Simulation summary

With r²SCAN+rVV10 with PBEsol's Born charges and ε∞, we obtain for perovskite-type YScO3 (Pnma (No. 62), zero-stress lattice, pseudocubic setting a ≤ b ≤ c, mechanically clamped single domain at 0 K) (remark: not checked against measurements) an effective k value along c over ±1 MV/cm of 32.9, a P_ind along c (E = 1 MV/cm) of 2.82 μC/cm² and a volumetric capacitive energy density at 1 MV cm⁻¹ along c of 1.44 J/cm³.

Calculations on an O atom (bonded to 3 In and 1 Ga; 3.60 Å from the defect) at interstitial H (charge +1; as a hydroxyl; nearest metals In at 2.6 Å, In at 2.7 Å, In at 2.7 Å, In at 3.0 Å and Ga at 3.0 Å) in amorphous In-Ga oxide (In:Ga = 1:1) with r²SCAN (remark: such values missed their lab check; a learned potential made the glass; includes a lasting rearrangement of the glass) yield a C_Q (e²qQ/h) of ¹⁷O of -3.26 MHz and an electric field gradient asymmetry parameter of 0.55.

With PBE0-D3(BJ)/SMD//B3LYP-D4 with 12 explicit outer waters, we obtain for F⁻ coordination to aqueous [CrF3(H2O)3] forming [CrF4(H2O)2]⁻ with loss of H2O (remark: the same calculation in ωB97M-V/SMD missed its lab check; the method's mean absolute error on like measurements is 2.2 log units) a common logarithm of the equilibrium binding constant at 25 °C of 1.3.

With transition-state theory on optB88-vdW//r²SCAN+rVV10, we obtain for the reaction Mo(CO)6 → Mo(CO)5* + CO* at a full inhibitor layer of butylphosphonic acid (bound by BuPO3H2 → PC4H10O3* + ½ H2; 5.4 per nm²) on clean tungsten (110) surface (1.48 nm² periodic slab, gas held at 10 Pa) (remark: not checked against measurements; a structure isn't fully relaxed; an inhibitor lifts off the surface, over an unknown barrier; from a constrained structure, not a true saddle; includes a rearrangement of the surface; the final products' energy is unknown; the inhibitors move aside, over an unknown barrier; with estimated vibrations) a log10(r_net / s⁻¹) per site at 150 °C, competing reactions neglected of -60.2, a log10(r_net / s⁻¹) per site at 250 °C, competing reactions neglected of -49.2 and a log10(r_net / s⁻¹) per site at 350 °C, competing reactions neglected of -41.7.

With HISS, we obtain for near-interfacial oxygen vacancy in the HfSiO4/Si(001) system (5.7 Å into the amorphous HfSiO4 from interface 2, the lower (001) face of Si against HfSiO4, at a site bonded to 2 Si, Fermi level at the VBM of Si, against O2 molecules) (remark: one site in one model; not converged with the cell's size; a lower structure may be missing; not checked against measurements) a formation energy of the defect with charge q = +2 of 5.16 eV.

With r²SCAN, we obtain for an O atom (bonded to 2 Ga and 1 Zn; 3.80 Å from the defect) at interstitial H (charge +1; as a hydroxyl; nearest metals Ga at 2.4 Å, In at 2.7 Å, Ga at 2.8 Å, Zn at 2.9 Å and Ga at 2.9 Å) in amorphous InGaZnO4 of low density (5.53 g/cm³) (remark: not checked against measurements; a learned potential made the glass; without the cell's charged background, about 0.2 eV higher per unit of positive charge; with the core hole its sign may differ) an initial-state chemical shift of the O 1s binding energy from its mean in the defect-free film of -0.34 eV and an initial-state O 1s core-level binding energy shift relative to the same atom in the defect-free structure of 0.05 eV.

With rev-vdW-DF2, we obtain for the reaction Al(EtCp)Cl* → Al(EtCp)* + Cl* on Al/Ir-terminated IrAl(110) an Al-Cl separation at the saddle point for the dissociating bond of 3.31 Å, a ν_imag of the transition state (magnitude, slab frozen) of 84 1/cm, a q_ads(TS), net Bader charge of 0.04 e and a zero-point vibrational energy correction to the forward reaction barrier of -0.04 eV.

Calculations on Cl substituting for Ru at the coincidence interface of RuAl(110) with Si-terminated 3C-SiC(111) (one solute atom per 1.64 nm², matched at 13:20 surface cells, rotated by 16.1°, SiC strained by 0.8% and -1.3%) with r²SCAN (remark: this method missed its lab check; an idealized interface, with no sites tried inside the SiC; the host has moments that may be an artifact; includes a transfer of charge that parted faces wouldn't have) yield a Δ(2γ_int) per solute atom in the Rice-Wang model, solute on the SiC fracture surface (negative = embrittling) of -3.56 eV and a change in interfacial work of separation ΔW_sep per area, solute on the SiC side after fracture of -0.35 J/m².

Calculations on the gas-phase reaction Te(SiMe3)2 + NH3 → Te(SiMe3)(NH2) + SiHMe3 with ωB97M-V//PBE0-D3(BJ) (remark: not checked against measurements) yield an enthalpy change of the reaction at 298 K of 133.3 kJ/mol, a free energy change ΔG for the reaction at 298 K, 1 bar of 125 kJ/mol, a free energy change ΔG for the reaction at 500 K, 1 bar of 118 kJ/mol and a free energy change ΔG for the reaction at 700 K, 1 bar of 111 kJ/mol.

With B2GP-PLYP-D3(BJ)//ωB97X-D3(BJ), we obtain for the gas-phase dissociative electron attachment e⁻ + TaCl4(NHMe) → TaCl3(NHMe)⁻ + Cl (remark: not checked against measurements; a ground state's spin is unsure) a thermochemical reaction threshold ΔE(0 K) of 2.76 eV.

Calculations on the reaction GaMe3 → GaMe2* + Me* (dissociative adsorption) on bare Mo(110) (1.12 nm² cell) with RPBE//r²SCAN+rVV10 (remark: r2SCAN+rVV10 missed its lab check on barriers) yield an Ea from the adsorbed state of 0.07 eV, an energy of the transition state above the separated reactants of -0.20 eV and a ΔE‡_rev of 1.00 eV.

With HSE06 + transition-state theory with r²SCAN prefactors, we obtain for oxygen vacancy in amorphous indium–gallium–zinc oxide (In:Ga:Zn atomic ratio 1:4:1) (simulation cell of 174 atoms, sample ID 7) (remark: a learned potential made the glass; not checked against measurements) a log10 defect diffusivity (cm²/s), 100 °C, EF at conduction band minimum, trapping at q = 0 of -25.4, a log10 defect diffusivity (cm²/s), 200 °C, EF at conduction band minimum, trapping at q = 0 of -20.3, a log10 defect diffusivity (cm²/s), 300 °C, EF at conduction band minimum, trapping at q = 0 of -17.1 and a log10 defect diffusivity (cm²/s), 400 °C, EF at conduction band minimum, trapping at q = 0 of -14.8.

Calculations on the gas-phase reaction Ni(dmap)2 + HF → NiF(dmap) + Hdmap (dmap: 1-dimethylamino-2-propoxo) with CCSD(T)//PBE0-D3(BJ) (remark: not checked against measurements; the saddle lies below the separated products; a ground state's spin is unsure; the reactants first form a complex; the products need a change of spin; the barrier from the reactants' complex may be much higher) yield a single-step enthalpy barrier at 298 K from separated reactants of 4.0 kJ/mol.

Calculations on the aqueous cleavage of the Si-Si bond of SiH(OSiH3)(SiH3)-SiH3 (a cluster model of silicon's native oxide) by F⁻ (microsolvated by 3 extra waters, 1 mol/L etchant, associative route) with LC-ωPBE-D3(BJ)/SMD//B3LYP-D4 (remark: this method missed its lab check) yield a Gibbs free energy of the reactant complex relative to the separated reactants at 25 °C of 24.2 kJ/mol, a free energy of intermediate 1 (adduct) at 25 °C with respect to the separated reactants of 34.8 kJ/mol, a Gibbs free energy change at 25 °C from the separated reactants to the second intermediate, with the bond broken and a new group bonded to the central atom of 82.0 kJ/mol, a Gibbs free energy change ΔG from the free reactants to the 3rd intermediate (bond broken, central atom bearing a new group) at 25 °C of 85.7 kJ/mol, a TS4 Gibbs energy ΔG referenced to the separate reactants at 25 °C (transfer of hydrogen) of 85.0 kJ/mol and a Gibbs free energy of the product complex relative to the separated reactants at 25 °C of -51.2 kJ/mol.

Calculations on Si-doped polar orthorhombic HfO2 (Pca2₁) with Si on 6.25% of cation sites ((111) film with εxx = εyy = +1% in the film plane, one Hf30Si2O64 SQS supercell, all polar units switched together via the tetragonal phase) with r²SCAN+rVV10 (remark: the tetragonal structure is distorted) yield a mean anion displacement relative to the cations of 0.390 Å and a mean effective charge of an anion over its switching displacement of -1.91 e.

Calculations on TaPtTe5 (Cmcm) (r2SCAN-relaxed structure, a < b < c) with GGA-PBEsol (remark: without dispersion, so weakly bound layers or chains may lie too far apart) yield a ballistic conductance per unit area across the (001) plane of 0.210 ×10¹⁵ S/m², a ballistic conductance per unit area across the (100) plane of 0.250 ×10¹⁵ S/m², a ballistic conductance per unit area across the (010) plane of 0.0427 ×10¹⁵ S/m², a ballistic conductance per unit area across the (110) plane of 0.242 ×10¹⁵ S/m², a ballistic conductance per unit area across the (101) plane of 0.250 ×10¹⁵ S/m² and a ballistic conductance per unit area across the (011) plane of 0.144 ×10¹⁵ S/m².

With r²SCAN, we obtain for a Zn atom (neighbours O at 2.01, 2.04, 2.05, 2.06 and 2.12 Å; nearest metal Ga at 2.93 Å; 5.01 Å from the defect) at an O vacancy (charge +1; the missing O was bonded to 2 Ga and 1 Zn; nearest metals Ga at 1.8 Å, Zn at 2.0 Å, Ga at 2.7 Å, Ga at 3.2 Å and Ga at 3.7 Å) in a-Ga-Zn-O (cation ratio Ga:Zn = 5:1) (remark: a learned potential made the glass; this form is never the stable one in HSE06) a spin-up minus spin-down s-electron count in the atomic PAW sphere of 0.003 electrons, a p-electron spin moment of the atom within its PAW sphere of 0.002 electrons and an on-site d spin population (PAW sphere) of 0.001 electrons.

Calculations on Zn substituting for one Nb atom at a depth of 0.7 Å in Si-terminated NbSi2(10-12) with rev-vdW-DF2 (remark: this method missed its lab check on pure metals) yield a formation energy of substitutional Zn on the Nb site (referenced to the elemental solids) of 1.66 eV and a segregation energy E_seg with respect to the same type of site at a depth of 4.1 Å (negative if this site is favoured) of -1.95 eV.

Calculations on one H2 molecule in amorphous Si40O70 cell representing SiOₓ at x = 1.75 (one amorphous cell, at its Si7O6 ring bottleneck, nearest atom 2.45 Å from the center in the gas-free matrix, minimum penetrant–matrix distance H–O 2.58 Å) with r²SCAN on r²SCAN+rVV10 geometries (remark: not checked against measurements; the glass is a bond-switching model) yield a permeation activation energy EP (maximum along the most favorable pathway through the glass, measured from the free gas) of 0.19 eV and a percolation barrier for diffusion through the glass, measured from the deepest site of 0.23 eV.

Calculations on one impact of a neutral 35 eV Ar atom on F-Si(100)(2×1) with one Si-F bond on each dimer atom (incident along the normal, aimed at a point 0.1 Å from the highest Si atom, on a line that passes 0.59 Å from F 1.5 Å above the top and 0.10 Å from Si at the top, slab at 0 K, depths below the host's highest atom, negative above it) with r²SCAN molecular dynamics (remark: one trajectory, not a mean) yield a nearest-neighbor distance of the projectile at t = 1 fs of 3.23 Å, a nearest-neighbor distance of the projectile at t = 6 fs of 2.59 Å, a nearest-neighbor distance of the projectile at t = 11 fs of 1.98 Å, a nearest-neighbor distance of the projectile at t = 16.4 fs of 1.52 Å, a nearest-neighbor distance of the projectile at t = 19 fs of 1.49 Å and a nearest-neighbor distance of the projectile at t = 23.9 fs of 1.85 Å.

Calculations on a nearest-neighbor H_i–H_i pair in rock-salt magnesia (charge -1, spin 1/2, about D2h symmetry, nucleus: Mg with 1 H at 2.04 Å and 6 O at 2.04 to 2.19 Å, 2.04 Å from the atom with the most spin, mean of 4 alike) with PBEsol on HSE06 geometries (remark: this charge is never the stable one) yield a ²⁵Mg quadrupolar coupling constant CQ of -3.94 MHz and a Voronoi spin population of the atom of 0.014 electrons.

With rev-vdW-DF2, we obtain for HN(CH3)2 adsorbed on Cu(111) (remark: this method missed its lab check) an adsorbate binding energy (negative = attractive) of -0.87 eV and an E_f [CH4(g)/NH3(g)/H2(g) reference] of 1.02 eV.

Calculations on HCl on the Mo/Si-terminated (110) surface of tetragonal MoSi2 with detailed balance with unit sticking on r²SCAN+rVV10//rev-vdW-DF2 (remark: the same calculation in rev-vdW-DF2 missed its lab check on binding energies; some starts fell apart, so it may be short-lived) yield a log10(kd/s⁻¹) for desorption at 200 °C of 9.1, a log10(kd/s⁻¹) for desorption at 300 °C of 10.0 and a log10(kd/s⁻¹) for desorption at 400 °C of 10.6.

Calculations on B_i in 4H-silicon carbide (polytype 4H, total charge Q = +1) with r²SCAN yield a B self-force constant along the softest principal axis of 11.5 eV/Å², a middle eigenvalue of the on-site force-constant matrix of B of 12.4 eV/Å² and a B self-force constant along the stiffest principal axis of 12.4 eV/Å².